formula & system & theory & remark & E$_{removal}$ (easiest site found, any ligands from the surface) [eV] \\
\hline
TiN(100) from a bare start, with 1.4 N per nm² substituted, each by 2 O & removal of one surface atom as NO(g), A = 0.71 nm² per surface cell & r2SCAN+rVV10 & not checked against measurements; a rebuilt layer, which a real surface needn't reach; an upper bound & 7.99 \\
4H-SiC(0001), with one H on each top Si atom, after adsorbing 12.2 H per nm² & removal of one surface atom as SiH4(g), A = 0.98 nm² per surface cell & rev-vdW-DF2//r2SCAN+rVV10 & not checked against measurements; a rebuilt layer, which a real surface needn't reach; an upper bound; on the hexagonally stacked one of this polytype's two terraces & 2.41 \\
initially bare AlN(10-10), after adsorbing 6.5 HBr per nm² & removal of one surface atom as AlBr3(g), 0.93 nm² cell & rev-vdW-DF2//r2SCAN+rVV10 & not checked against measurements; an upper bound & 4.17 \\
Br-covered Ag(100) at a coverage of 6.0 Br atoms/nm², starting from the clean surface & removal of one surface atom as AgBr(g), A = 1.33 nm² per surface cell & r2SCAN+rVV10 & not checked against measurements; an upper bound & 3.60 \\
a-InGaZnO$_{4}$ with surface OH (rearranged structure) after OH → Cl exchange at 1.7 sites/nm² & removal of one surface atom as ZnCl2(g), A = 1.16 nm² per surface cell & rev-vdW-DF2//r2SCAN+rVV10 & not checked against measurements; an upper bound; one patch of a glass that a learned potential made & 4.07 \\
initially bare MgO(100) surface at HF coverage of 8.5 nm⁻² & removal of one surface atom as H2O(g), A = 1.41 nm² per surface cell & RPBE//r2SCAN+rVV10 & not checked against measurements; a rebuilt layer, which a real surface needn't reach; an upper bound & 0.57 \\
Cl-doped monolayer MoS$_{2}$, Cl substituting for S at 5.7 nm⁻² & removal of one surface atom as SCl2(g), A = 1.40 nm² per surface cell & HSE06//r2SCAN+rVV10 & not checked against measurements; a rebuilt layer, which a real surface needn't reach; an upper bound & 7.41 \\
partially Br-substituted Si(111):H (one H per top Si atom, 2.6 H nm⁻² exchanged for Br) & removal of one surface atom as SiBr2(g), A = 1.15 nm² per surface cell & r2SCAN+rVV10 & not checked against measurements; an upper bound & 6.71 \\
H-covered Pt(111) at a coverage of 30.0 H atoms/nm², starting from the clean surface & removal of one surface atom as PtH3(g), A = 0.80 nm² per surface cell & rev-vdW-DF2//r2SCAN+rVV10 & not checked against measurements; a rebuilt layer, which a real surface needn't reach; an upper bound & 3.63 \\
I-covered Al(111) at a coverage of 3.6 I atoms/nm², starting from the clean surface & removal of one surface atom as Al(g), A = 0.83 nm² per surface cell & RPBE//r2SCAN+rVV10 & not checked against measurements; an upper bound & 3.44 \\
hydroxylated wurtzite ZnO(0001), with 5.6 bridging OH per nm², after adsorbing 7.4 HF per nm² & removal of one surface atom as H2O(g), 1.08 nm² cell & r2SCAN+rVV10 & not checked against measurements; a rebuilt layer, which a real surface needn't reach; an upper bound; the polar slab has an unscreened field & 0.89 \\
Cl-covered Ir(111) at a coverage of 11.8 Cl atoms/nm², starting from the clean surface & removal of one surface atom as IrCl2(g), A = 0.76 nm² per surface cell & r2SCAN+rVV10 & not checked against measurements; a rebuilt layer, which a real surface needn't reach; an upper bound & 3.07 \\
hydroxylated monoclinic ZrO$_{2}$ ($\bar{1}$11) surface with 4.5 bridging OH/nm², after uptake of 6.0 HF/nm² & removal of one surface atom as ZrF4(g), A = 1.33 nm² per surface cell & r2SCAN+rVV10 & not checked against measurements; a rebuilt layer, which a real surface needn't reach; an upper bound & 5.98 \\
initially clean NiSi(010) (Pnma setting, b the shortest axis) after adsorption of 14.2 Br/nm² & removal of one surface atom as Ni(g), A = 1.13 nm² per surface cell & RPBE//r2SCAN+rVV10 & not checked against measurements; a rebuilt layer, which a real surface needn't reach; an upper bound; the starting surface has a lower form & 4.37 \\
InP (110) surface, bare before adsorption, with 12.2 × 10¹⁴ Cl atoms/cm² adsorbed & removal of one surface atom as InCl(g), A = 1.47 nm² per surface cell & rev-vdW-DF2//r2SCAN+rVV10 & not checked against measurements; a rebuilt layer, which a real surface needn't reach; an upper bound & 1.91 \\
Cl-covered W(110) at a coverage of 7.1 Cl atoms/nm², starting from the clean surface & removal of one surface atom as WCl4(g), A = 0.85 nm² per surface cell & r2SCAN+rVV10 & not checked against measurements; an upper bound & 9.55 \\
Br-covered Ge(100) at 12.5 Br atoms/nm², starting from the clean p(2×2) buckled-dimer surface & removal of one surface atom as GeBr2(g), A = 1.28 nm² per surface cell & r2SCAN+rVV10 & not checked against measurements; a rebuilt layer, which a real surface needn't reach; an upper bound & 1.95 \\
O-covered Ru(10$\bar{1}$0) at a coverage of 1.1 O atoms/nm², starting from the clean surface & removal of one surface atom as Ru(g), A = 0.92 nm² per surface cell & RPBE//r2SCAN+rVV10 & not checked against measurements; an upper bound; its electronic state is in doubt; r2SCAN+rVV10's magnetism here may be an artefact & 6.94 \\
amorphous HfO2 with 6.7 OH per nm², after replacing 5.0 OH per nm² by F & removal of one surface atom as HfF4(g), 1.20 nm² cell & r2SCAN+rVV10 & not checked against measurements; a rebuilt layer, which a real surface needn't reach; an upper bound; one patch of a glass that a learned potential made & 5.30 \\
initially bare Mo(100), after adsorbing 2.5 N per nm² & removal of one surface atom as Mo(g), 0.79 nm² cell & rev-vdW-DF2//r2SCAN+rVV10 & not checked against measurements; an upper bound; r2SCAN+rVV10's magnetism here may be an artefact & 7.34 \\
Si$_{0.5}$Ge$_{0.5}$(100)-(2×1), with one H on each dimer atom, after replacing 6.5 H per nm² by Cl & removal of one surface atom as SiCl4(g), A = 1.23 nm² per surface cell & rev-vdW-DF2//r2SCAN+rVV10 & not checked against measurements; an upper bound; one random arrangement of the alloy & 2.67 \\
TiO$_{2}$(110) (rutile, initially clean) + 1.7 HBr(ads) per nm² & removal of one surface atom as H2O(g), A = 1.15 nm² per surface cell & HSE06//r2SCAN+rVV10 & not checked against measurements; an upper bound; sensitive to the slab's thickness & 2.86 \\
NiAl (110) surface, bare before adsorption, with 13.0 × 10¹⁴ S atoms/cm² adsorbed & removal of one surface atom as Ni(g), A = 0.92 nm² per surface cell & rev-vdW-DF2//r2SCAN+rVV10 & not checked against measurements; a rebuilt layer, which a real surface needn't reach; an upper bound; r2SCAN+rVV10's magnetism here may be an artefact & 5.09 \\
α-SiO$_{2}$(0001) (quartz, bare siloxane termination + 2.8 adsorbed HCl per nm²) & removal of one surface atom as SiCl4(g), A = 1.44 nm² per surface cell & RPBE//r2SCAN+rVV10 & not checked against measurements; a rebuilt layer, which a real surface needn't reach; an upper bound & 5.21 \\
initially bare Cu(100), after adsorbing 7.9 I per nm² & removal of one surface atom as CuI(g), 1.01 nm² cell & rev-vdW-DF2//r2SCAN+rVV10 & not checked against measurements; a rebuilt layer, which a real surface needn't reach; an upper bound & 2.55 \\
RuAl (110) surface, bare before adsorption, with 1.0 × 10¹⁴ O atoms/cm² adsorbed & removal of one surface atom as Ru(g), A = 1.00 nm² per surface cell & RPBE//r2SCAN+rVV10 & not checked against measurements; an upper bound; r2SCAN+rVV10's magnetism here may be an artefact & 6.75 \\
GaAs (110) surface, bare before adsorption, with 4.4 × 10¹⁴ Cl atoms/cm² adsorbed & removal of one surface atom as GaCl(g), A = 1.35 nm² per surface cell & HSE06//r2SCAN+rVV10 & not checked against measurements; a rebuilt layer, which a real surface needn't reach; an upper bound & 3.28 \\
rearranged form of amorphous Al2O3 with OH, after adsorbing 5.4 HF per nm² & removal of one surface atom as H2O(g), 1.11 nm² cell & r2SCAN+rVV10 & not checked against measurements; a rebuilt layer, which a real surface needn't reach; an upper bound; one patch of a glass that a learned potential made & 1.02 \\
reconstructed, initially clean β-Ga$_{2}$O$_{3}$(010) surface with 7.3 adsorbed H atoms per nm² & removal of one surface atom as H2O(g), A = 1.37 nm² per surface cell & rev-vdW-DF2//r2SCAN+rVV10 & not checked against measurements; a rebuilt layer, which a real surface needn't reach; an upper bound & 1.67 \\
initially bare bixbyite Y2O3(111), after adsorbing 3.1 HCl per nm² & removal of one surface atom as H2O(g), 1.94 nm² cell & RPBE//r2SCAN+rVV10 & not checked against measurements; a rebuilt layer, which a real surface needn't reach; an upper bound & 1.09 \\
β-Si$_{3}$N$_{4}$(0001) (6.0 NH$_{2}$/nm², 6.0 NH/nm²) after F substitution of 6.0 NH$_{2}$/nm² & removal of one surface atom as SiF4(g), A = 1.50 nm² per surface cell & r2SCAN+rVV10 & not checked against measurements; an upper bound & 8.90 \\
hydroxylated rutile SnO2(110), with 4.7 terminal OH and 4.7 bridging OH per nm², after replacing 4.7 OH per nm² by F & removal of one surface atom as SnF4(g), A = 1.29 nm² per surface cell & HSE06//r2SCAN+rVV10 & not checked against measurements; an upper bound; sensitive to the slab's thickness & 7.49 \\